{"compound": "anatase TiO2", "system": "(100) surface, 7.6-Å-thick slab", "method": "GGA-PBEsol", "VBM depth below vacuum [eV]": 7.2, "experiment": "TiO2 (anatase, I41/amd): ionisation energy 7.3 eV (valence band maximum relative to vacuum)"}
{"compound": "chalcopyrite SnBeAs2", "system": "(110) surface, 7.9-Å-thick slab", "method": "RPBE", "VBM depth below vacuum [eV]": 4.8}
{"compound": "Sn3CGe2", "space_group": "P3m1, trigonal", "system": "(11-20) surface, 4.1-Å-thick slab", "method": "GGA-PBE", "VBM depth below vacuum [eV]": 4.4}
{"compound": "In3Sb3Se4S2Te3", "system": "sheet", "method": "DFT-LDA", "remark": "doubtful", "VBM depth below vacuum [eV]": 5.9}